DFT results

Sc2H2S (P6_3/mmc), (10-12)-oriented surface | r²SCAN | work function: 3.23 eV